Calculated properties

| Formula | Space group | Case | Functional | Remark | Result |
|---|---|---|---|---|---|
| K_i in amorphous AlN | - | defect charge +1, ensemble average over cells | DD-PBE0 on r²SCAN geometries | not checked against measurements; a learned potential made the glass; a lower path may be missing | Em for migration 10 Å away from the lowest-energy site 4.44 eV |
| cobalt disilicide | Fm3̄m | Ru replacing Co (RuCo) | r²SCAN + defect scattering theory | not checked against measurements | dilute-limit defect resistivity per at.% 6.05 μΩ cm per at.% |
| wurtzite Ga₀.₇₅Sc₀.₂₅N with 12.5% Lu on the cation sublattice | - | no applied stress, one SQS realization with cell contents Ga₃₀Sc₁₂Lu₆N₄₈ | HSE06 | the same calculation in r2SCAN+rVV10 missed its lab check | basal-plane high-frequency permittivity ε∞,11, 3 ∥ c 5.40; ε∞ parallel to c 5.58 |
| Br-covered Cu(110) at a coverage of 16.7 Br atoms/nm², starting from the clean surface | - | removal of one surface atom as Cu(g), periodic surface cell, 0.72 nm² in area | RPBE//r²SCAN+rVV10 | not checked against measurements; a rebuilt layer, which a real surface needn't reach; an upper bound | E_removal (easiest site found, any ligands from the surface) 3.73 eV |
| amorphous Al2O3 with 7.2 OH per nm² | - | reaction O-H* + Mo(NtBu)2(NMe2)2 → O-Mo(NtBu)2(NMe2)* + HNMe2 (Mo(NtBu)2(NMe2)2 = bis(tert-butylimido)bis(dimethylamido)molybdenum) at a full inhibitor layer of acetylacetone (enol) (bound by Hacac + OH* → C5H7O2* + H2O; 3.6 per nm²), 1.11 nm² cell | rev-vdW-DF2//r²SCAN+rVV10 | not checked against measurements; a surface atom is drawn up, over an unknown barrier; one patch of a glass that a learned potential made; the slab has a lower form | ΔE_rxn (separated reactants → adsorbed products) 0.30 eV; reaction energy to the fully separated products, referenced to the separated reactants -0.08 eV |
| oxygen interstitial defect in amorphous In-Ga-Zn oxide of metal composition In:Ga:Zn = 3:1:1 | - | at a site where it rests at charge 0 as a peroxide ion, with O bonded to Zn at 1.96 Å, In at 2.22 Å, In at 2.26 Å, and O bonded to Ga at 2.03 Å, Zn at 2.05 Å, In at 2.59 Å | HSE06 | a learned potential made the glass; not checked against measurements, and a related check on crystals missed; a single hole may be bound too weakly; one site in one model; a lower form of another sort isn't counted | effective U parameter (correlation energy) -0.63 eV |
| the reaction SiH3N(CH3)2* → SiH2N(CH3)2* + H* on Si-terminated NiSi2(111) | - | - | RPBE//rev-vdW-DF2 | the reactant is unbound in this method, so this means little | activation barrier relative to the adsorbed reactant 0.32 eV |
| gaseous TiCl3(NHtBu) | - | name: (tert-butylamido)trichlorotitanium | r²SCAN-D4//ωB97X-D3(BJ) | not checked against measurements | vertical ionisation energy (VIE) 9.16 eV; E(neutral) − E(anion) with both at the neutral equilibrium geometry 1.30 eV; electron affinity (adiabatic) 1.82 eV; E(neutral) − E(anion) at the anion's equilibrium geometry 2.13 eV |
| amorphous Si₃N₄ with 4.3×10¹⁴ cm⁻² NH₂ and 4.3×10¹⁴ cm⁻² NH | - | reaction [C5H7O2]* + MoOF4 → F* + [C5H7O2]MoOF3 at a full inhibitor layer of acetylacetone (enol) (bound by Hacac + NH2* → C5H7O2* + NH3; 3.4 per nm²), less one molecule per cell,, lateral cell area 1.16 nm², under 10 Pa of gas | transition-state theory on optB88-vdW//r²SCAN+rVV10 | not checked against measurements; an unconfirmed saddle; its edge-sharing tetrahedra may be unusually reactive; one patch of a glass that a learned potential made; the slab has a lower form; with estimated vibrations | base-10 logarithm of the unimolecular rate constant from the adsorbed state in s⁻¹ at 400 °C -4.5 |
| substitutional Ge on the Rh site 0.8 Å below the Si-terminated (011) surface of MnP-type RhSi | - | off-site relaxation of Ge, indices for a cell with b < a < c | rev-vdW-DF2 | this method missed its lab check on pure metals; metastable, as the impurity lies lower away from the site; reference state: a whole plane shifted sideways, so it may depend on the slab's size; reference state: metastable, as a structure with a displaced host atom lies lower | E_seg (vs. equivalent site 3.3 Å deep, negative when this site is preferred) -0.98 eV |
| gas-phase dissociative ionization e⁻ + PH2Me → PH2⁺ + CH3 + 2 e⁻ | - | - | B2GP-PLYP-D3(BJ)//ωB97X-D3(BJ) | not checked against measurements | minimum energy thermochemically required for the reaction at 0 K 12.71 eV |
| CH₃CNCH₃ adsorbate on the Al/Rh-terminated RhAl(110) facet | - | - | optB88-vdW//rev-vdW-DF2 | the same calculation in rev-vdW-DF2 missed its lab check | formation energy relative to CH₄(g), NH₃(g) and H₂(g) 2.30 eV |
| ferroelectric t-PbTiO₃(001) (P4mm) between (001)-oriented platinum plates with no voltage across them | - | 17 cation planes thick, ending in PbO, fcc Pt strained to fit the film, abrupt single-domain model, with Sr in place of all the outermost cations at its top interface, polarized toward the top interface | LDA on r²SCAN+rVV10 geometries | the same calculation in HSE06 missed its lab check; carriers spilled into the film in r2SCAN+rVV10, so barriers and fields reflect a pinned band edge, not the interface | electron injection barrier at the electrode from which the polarization points away 0.91 eV; electron barrier height for polarization directed toward the interface -0.32 eV; depth of the valence-band maximum below the electrode Fermi level (P away from the interface) 0.67 eV; hole Schottky barrier height with polarization pointing toward the interface 1.90 eV |
| Br-loss channel forming Mg(NH₂)⁻ in DEA to gaseous MgBr(NH₂) | - | - | PBE0-D3(BJ)//ωB97X-D3(BJ) | not checked against measurements | minimum energy thermochemically required for the reaction at 0 K 3.14 eV |
| amorphous MoO₃, OH coverage 4.1 nm⁻² (native MoOx model) | - | MoCl5 adsorbed on a full inhibitor layer of 3-hexyne (bound by hexyne + H* → C6H11*; 2.7 per nm²), 1.46 nm² of surface per supercell | transition-state theory on HSE06-D3(BJ)//r²SCAN+rVV10 | not checked against measurements; one patch of a glass that a learned potential made; with estimated vibrations | log10[k_des,mol (s⁻¹)] at 250 °C 12.6 |
| [In(C₅H₇O₂)(H₂O)₄]²⁺ dissolved in water | - | octahedral, singlet, ligand bound by 2 carbonyl O; ligand, in any protonation state: acetylacetonate | B3LYP-D4/C-PCM with no outer waters | a structure keeps a stray imaginary mode | O–H bond length for the most positively charged H 0.974 angstrom; ZPVE 552.3 kJ mol⁻¹; CN(In) 6 |
| isolated slab with 3 metal-atom layers built from bulk P42/nmc HfO₂ in the (101) orientation | - | orientation given for a 3.6 × 3.6 × 5.2 Å bulk cell, top and bottom each with 4 × (O exchanged for 2 F) per 45 Å² | r²SCAN+rVV10 | not checked against measurements; it may have no barrier to the lower form; only metastable | mean cation Bader charge QB in cation layer 1 from the surface, averaged over the upper and lower faces 2.72 e; mean cation Bader charge QB in cation layer 2 from the surface, averaged over the upper and lower faces 2.69 e |
| hydrogenated amorphous carbon (a-C:H) with 36% H (modelled as C96H54) | - | one CO molecule, at one cell's lowest site, centred 2.08 Å from the nearest atom of the undisturbed glass, closest contact C to H 2.25 Å | r²SCAN on r²SCAN+rVV10 geometries | not checked against measurements; the glass is a bond-switching model; for the intact gas, which may also react with the glass | E_sol (vs. free gas, < 0 if bound) 0.47 eV |
| W (110), bare | - | reaction [C4H7O]* + Ru(tmm)(CO)3 → [C4H7O]Ru(tmm)(CO)2* + CO (Ru(tmm)(CO)3 = tricarbonyl(trimethylenemethane)ruthenium) at a full inhibitor layer of butanal (bound by butanal → C4H7O* + ½ H2; 4.0 per nm²), less one molecule per cell,, 1.48 nm² of surface per supercell | rev-vdW-DF2//r²SCAN+rVV10 | not checked against measurements | ΔE_rxn (separated reactants → adsorbed products) -0.41 eV; reaction energy to the fully separated products, referenced to the separated reactants 0.88 eV |
| near-interface N vacancy in Si₂N₂O/Si(001) | - | 0.4 Å into the Si from interface 2, at a site bonded to 3 Si, Fermi level at the VBM of Si, against N2 molecules | HSE06 | one site in one model; not checked against measurements | E^f (q = +3) 2.09 eV; E^f (q = +1) 1.16 eV; E^f (q = 0) 2.59 eV; E^f (q = -1) 3.63 eV |
| the Zr adatom on Al-terminated L12 Al3Zr(110) | - | ideal cut, lowest-energy termination | PBEsol | not checked against measurements | effective formation energy for the stoichiometric composition of the bulk at 300 °C, relative to that bulk 1.07 eV |
| C | Fd-3m | interstitial Cl | DD-RSH-CAM | a lower state may be missing; this method missed its lab check | (+/0) level relative to the valence band maximum 2.10 eV; (+/0) level's depth below the conduction band minimum 3.46 eV; (0/-) level relative to the valence band maximum 3.22 eV; (0/-) level's depth below the conduction band minimum 2.34 eV |
| zinc selenide | - | Sn replacing Zn (SnZn), q = +2, no scattering by free electrons or holes | HSE06 (partly with r²SCAN force constants) + T-matrix and Boltzmann transport | the same calculation in r2SCAN missed its lab check on dopants that give free carriers; the defect's scattering is probably a little low; the change in the bonds probably reaches beyond the atoms calculated | 300 K lattice thermal conductivity at a defect density of 1E17 cm-3 17.5 W/(m·K); κph (T = 300 K, n_def = 1 × 10¹⁸ cm⁻³) 17.5 W/(m·K); κph (T = 300 K, n_def = 1 × 10¹⁹ cm⁻³) 17.0 W/(m·K); lattice contribution to the thermal conductivity at room temperature with 1 × 10²⁰ defects per cm³ 13.7 W/(m·K); lattice thermal conductivity κL (300 K, 1e21 defects/cm³) 7.11 W/(m·K) |
| amorphous In-Ga-Zn oxide (In:Ga:Zn = 4:2:3) | - | O atom (bonded to 4 In; 3.00 Å from the defect) at interstitial H (charge +1; as a hydroxyl; nearest metals In at 2.7 Å, Ga at 2.7 Å, In at 2.8 Å, In at 2.8 Å and Ga at 3.2 Å) | r2SCAN | such values missed their lab check; a learned potential made the glass | C_Q(¹⁷O) 1.90 MHz; EFG asymmetry parameter η 0.65 |
| gas-phase dissociation GeMe3(OPh) → GeMe3 + OPh | - | - | PBE0-D3(BJ)//ωB97X-D3(BJ) | not checked against measurements | BDE at 0 K 3.22 eV |
| the gas-phase reaction Ti(CH3)2Cp2 → TiCp2 + C2H6 | - | - | ωB97M(2)//PBE0-D3(BJ) | the same calculation in ωB97M-V missed its lab check on main-group barriers; the products need a change of spin | activation enthalpy at 298 K (one step) 156.4 kJ mol⁻¹ |
| acac adsorbed on Si-terminated IrSi(011) (axes b < a < c) | - | acac: acetylacetonate | rev-vdW-DF2 | - | Bader charge on the adsorbate (net) -1.60 e; work function shift on adsorption at 1 adsorbate per 1.57 nm² -0.22 eV; highest harmonic wavenumber of the adsorbate 3043 cm^-1 |
| reaction Rh(acac)(cod)* → Rh(cyclo[CCH2CH2CHCHCH2CH2CH])(acac)* + H* on Rh(211) | - | acac: acetylacetonate, cod: 1,5-cyclooctadiene | r²SCAN+rVV10//rev-vdW-DF2 | the same calculation in rev-vdW-DF2 missed its lab check; the slab's lower magnetic state isn't used | activation barrier relative to the adsorbed reactant 0.18 eV; transition-state energy referenced to the vapor-phase reactant -3.44 eV |
| Ru (0001), bare | - | reaction Ru(tmm)(CO)3 → C7H5O3Ru* + H* (by C-H scission; Ru(tmm)(CO)3 = tricarbonyl(trimethylenemethane)ruthenium) at a full inhibitor layer of pivalic acid (bound by tBuCOOH → C5H9O2* + ½ H2; 3.8 per nm²), lateral cell area 1.57 nm², under 10 Pa of gas | transition-state theory on optB88-vdW//r²SCAN+rVV10 | not checked against measurements; assumes that the H is carried off; from a constrained structure, not a true saddle; the inhibitors move aside, over an unknown barrier; the top may be a constrained point on the way into the layer; with estimated vibrations | log₁₀ of the net reaction rate per surface site (s⁻¹) at 150 °C, side reactions ignored -16.7; log₁₀ of the net reaction rate per surface site (s⁻¹) at 250 °C, side reactions ignored -13.8; log₁₀ of the net reaction rate per surface site (s⁻¹) at 350 °C, side reactions ignored -11.9 |
| initially unpassivated NiAl(110) with oxygen adsorbed to an areal density of 1.1 atoms/nm² | - | reaction 1/2 O2(g) → O(surface), periodic surface cell, 0.92 nm² in area | r²SCAN+rVV10 | this method missed its lab check | mean energy change of the reaction on going from zero to this coverage -3.28 eV |
| the reaction HCl* → Cl* + H* on Si-terminated tetragonal MoSi2(112) precovered with 8.1 Cl per nm² | - | 1.24 nm² cell | harmonic transition-state theory on RPBE//rev-vdW-DF2 | the surface itself rearranges; the layer rearranges into a lower form than its reference; the layer has a lower arrangement that the search missed; counts from the reactant's rearranged layer; the top may be too high, as its layer is in a higher form than the reactant's; may include a further rebuilding of the surface | log10(kf/s⁻¹) at 200 °C -4.8; log10(kf/s⁻¹) at 300 °C -2.0; log10(kf/s⁻¹) at 400 °C -0.1 |
| the gas-phase dissociative electron attachment e⁻ + GaBrI → GaBr + I⁻ | - | - | r²SCAN-D4//ωB97X-D3(BJ) | not checked against measurements | minimum energy thermochemically required for the reaction at 0 K -1.83 eV |